{"formula": "aqueous cleavage of the Si-Si bond of SiH₂-Si on an edge of a ten-atom silicon cage capped with H, as on a (100) face (a cluster model of silicon), by water (helped by NH₃)", "case": "3 further explicit waters, etchant at 1 mol/L, direct path with no adduct", "xc": "ωB97M-V/SMD//B3LYP-D4", "remark": "this method missed its lab check", "free energy of activation ΔG_act (25 °C, max. rise from reactants or any prior minimum) [kJ/mol]": 74.1, "log10 of the pseudo-first-order Eyring rate constant per bond in s⁻¹ at 25 °C and 1 mol/L etchant": -0.2, "log10 of the dilute-limit bimolecular TST rate constant per bond in M⁻¹ s⁻¹ at 25 °C": -0.2}
{"formula": "c-Ge (Fd-3m) at a substitutional O doping level of 3.4×10²⁰ cm⁻³ (atomic fraction 0.781%)", "case": "periodic array of neutral dopants, at the undoped r2SCAN lattice, second-lowest competing form, site symmetry -43m", "xc": "r2SCAN", "remark": "not checked against measurements", "energy relative to the lowest-energy form with site symmetry mm2 [eV]": 0.32, "⟨d_NN⟩ around O [Å]": 2.231, "displacement of the O atom from its ideal lattice site [Å]": 0.00}
{"formula": "atomic H adsorbed on Si-terminated MnP-type RhSi(011) (axes b < a < c) precovered with 15.2 Si per nm²", "case": "1.58 nm² cell", "xc": "rev-vdW-DF2", "remark": "this method missed its lab check on clean surfaces", "E_form (ref. H₂(g)) [eV]": -0.47, "ΔE_ads relative to the clean surface (positive = weaker adsorption) [eV]": -0.19}
{"formula": "low-cristobalite SiO₂(101) (single-silanol coverage: 4.9 nm⁻²)", "case": "band of the N-H stretch of NH bonded to Hf and N (one mode per cell) at the reacting site after the step O-HfCl3* + Me2NNH2 → O-HfCl2(NHNMe2)* + HCl (earlier: HfCl4 binds at O-H and loses Cl as HCl), 1.6 nm² cell", "xc": "r2SCAN+rVV10", "remark": "the product may have lower forms", "avg. bond length (stretching bonds) [Å]": 1.014, "axial component of the bond's Cartesian interatomic force constant [eV/Å²]": 41.3}
{"formula": "SiH₂Cl₂ adsorbed on Si-terminated PtSi(011) (b < a < c) precovered with 6.3 Cl nm⁻²", "case": "1.58 nm² cell", "xc": "rev-vdW-DF2", "remark": "the surface itself rearranges", "adsorbate Cl–Si bond length [Å]": 2.06, "adsorbate Si–H bond length [Å]": 1.48}
{"formula": "Al₂Cu", "sg": "I4/mcm", "case": "randomly placed P atoms on Al sites, 2.9 per 100 lattice sites, or 4% of the Al sites, atoms at rest, averaged over directions", "xc": "r2SCAN + Kubo-Greenwood on PBEsol geometries", "residual resistivity ρ_0 [μΩ cm]": 12.1, "residual resistivity per unit defect concentration [μΩ cm per % of sites]": 4.2}
{"formula": "hexagonal La2O3", "sg": "P-3m1", "case": "N on O's site next to a vacancy of O, charge 0, spin 1/2, on the O site with 6 La at a mean 2.73 Å and the O site with 4 La at a mean 2.39 Å, about Cs symmetry, nucleus: O with 4 La at 2.30 to 2.45 Å, 2.3 Å from the atom with the most spin", "xc": "HSE06", "oxygen-17 hyperfine interaction tensor eigenvalue closest to zero [MHz]": -3.96, "oxygen-17 hyperfine interaction tensor eigenvalue with the middle absolute value [MHz]": -4.01, "¹⁷O HFC principal value A_ii (greatest in magnitude) [MHz]": -6.13, "core-polarisation term of the isotropic ¹⁷O HFCC [MHz]": 0.44}
{"formula": "B₂Nb", "sg": "P6/mmm", "case": "Auᵢ", "xc": "optB86b-vdW on r2SCAN geometries", "remark": "not checked against measurements; it pushes an atom of B off its site", "Au defect formation energy (reference: elemental bulk Au) [eV]": 8.83}
{"formula": "reaction Si(OH)₃-SiF₃ + HF₂⁻ (Si-Si cleavage, aqueous, Si cluster model)", "case": "3 further explicit waters, etchant at 1 mol/L, associative path", "xc": "LC-ωPBE-D3(BJ)/SMD//B3LYP-D4", "remark": "this method missed its lab check", "free energy of activation ΔG_act (25 °C, max. rise from reactants or any prior minimum) [kJ/mol]": 34.8, "log10 of the pseudo-first-order Eyring rate constant per bond in s⁻¹ at 25 °C and 1 mol/L etchant": 6.7}
{"formula": "O vacancy near the interface of HfO₂/SiO₂ on Si(001)", "case": "0.9 Å into the amorphous HfO2 from interface 3, the second interface of SiO2 with HfO2, at a site bonded to 2 Hf + 1 Si", "xc": "HSE06", "remark": "one site in one model; includes a wider rearrangement of the stack; its rebonding leaves an atom further out short of a bond; not converged with the cell's size; a lower structure may be missing; this method missed its lab check", "spacing of the (q/q−1) and (q+1/q) charge transition levels, U_eff = ε(q/q−1) − ε(q+1/q), at q = +1 [eV]": -2.14}
{"formula": "amorphous Ga2O3", "case": "O atom (bonded to 3 Ga; 2.76 Å from the defect) at an O vacancy holding two H (charge 0; as two H on metals; the missing O was bonded to 3 Ga; nearest metals Ga at 1.8 Å, Ga at 1.9 Å, Ga at 2.0 Å, Ga at 2.8 Å and Ga at 3.2 Å)", "xc": "r2SCAN", "remark": "such values missed their lab check; a learned potential made the glass", "nuclear quadrupole coupling constant C_Q of ¹⁷O [MHz]": 5.68, "EFG asymmetry parameter η": 0.51}
{"formula": "alpha-Al₂O₃", "case": "nearest-neighbor Ga_Al–N_O pair, charge 0, spin 1/2, about C1 symmetry, nucleus: O with 4 Al at 1.86 to 1.97 Å, 2.83 Å from the atom with the most spin", "xc": "HSE06", "oxygen-17 hyperfine interaction tensor eigenvalue closest to zero [MHz]": -0.89, "oxygen-17 hyperfine interaction tensor eigenvalue with the middle absolute value [MHz]": -0.91, "¹⁷O HFC principal value A_ii (greatest in magnitude) [MHz]": -8.57, "core-polarisation term of the isotropic ¹⁷O HFCC [MHz]": 1.80}
{"formula": "tetragonal GeO₂", "case": "Coᵢ, with the pure elements as reservoirs", "xc": "HSE06", "remark": "a lower state may be missing; a hybrid suits this metal reservoir poorly; not checked against measurements", "formation energy for E_F in the middle of the band gap [eV]": 1.19, "most stable charge state with the Fermi level at midgap [e]": 2, "energy of formation for net charge +3 with the electron chemical potential at the VBM [eV]": -4.04, "energy of formation for net charge +2 with the electron chemical potential at the VBM [eV]": -2.59, "energy of formation for net charge +1 with the electron chemical potential at the VBM [eV]": 0.40}
{"formula": "perovskite SrZrO3 with 1 In for Zr and 1 F for O in 8 formula units", "case": "lowest arrangement found, stress-free, space group P1, pseudocubic axes a ≤ b ≤ c", "xc": "r2SCAN+rVV10", "remark": "not checked against measurements; includes local shifts around the defects", "site-averaged Zr polar displacement δ_a [Å]": 0.002, "average b-axis polar displacement of zirconium atoms [Å]": 0.006, "mean polar displacement Δ_Zr along c [Å]": 0.020, "ionic polarization P_ion (nominal charges) [μC/cm²]": 1.5}
{"formula": "polar orthorhombic (Pca21) Hf0.5Zr0.5O2 with Ba on 3.12% of the cation sites and compensating vacancies on 1.56% of the O sites", "case": "clamped to the polar phase's (001) plane at 0% biaxial strain, in its own lowest orientation, one quasi-random Zr16Hf15BaO63 cell", "xc": "LDA", "remark": "not checked against measurements", "film energy relative to the polar orthorhombic phase (Pca2_1) film [meV per formula unit]": 0.0}
{"formula": "HfN", "sg": "Fm3̄m", "case": "Bi_Hf", "xc": "RPBE on r2SCAN geometries", "remark": "not checked against measurements", "solution energy of Bi relative to bulk Bi and bulk Hf [eV]": 7.29}